First-principles data

Ag₁₆Zn₈CrSn₇Te₈S₂₄ (space group Cm) / r²SCAN+rVV10 / magnetic moment: 0.0 μB per atom
antiperovskite Mn3InN (space group Pm-3m) / r2SCAN / magnetic moment: 0.7 μB per atom; vs experimental value: saturation moment per atom = 0.618 μB (perovskite, ferromagnetic, per Mn atom)
Cu₈Hg₄PdGe₃Te₈S₈ (space group Imm2) / r2SCAN / magnetic moment: 0.0 μB per atom
NpRu2Zn (space group P4/mmm) / r2SCAN / magnetic moment: 0.4 μB per atom
Cu4ZrTe4 (space group I-42m) / optB86b-vdW / magnetic moment: 0.0 μB per atom
NdSbO₄ (space group P2₁/c) / HSE06 (remark: 4f moments left out) / magnetic moment: 0.0 μB per atom
SmGa (space group Cmcm) / r2SCAN (remark: 4f moments left out) / magnetic moment: 0.1 μB per atom
Ti₂VO₄ (space group C2/m) / r²SCAN+U / magnetic moment: 0.0 μB per atom
CoNi6Al (space group P4/mmm) / r2SCAN / magnetic moment: 0.7 μB per atom
Al₄SnC₄ (space group P6₃mc) / HSE06 / magnetic moment: 0.0 μB per atom
SrTi7Ta8C16 (space group P-1) / PBEsol / magnetic moment: 0.0 μB per atom
(NO₂)₈PaSb₇F₄₈ (space group Immm) / optB86b-vdW / magnetic moment: 0.0 μB per atom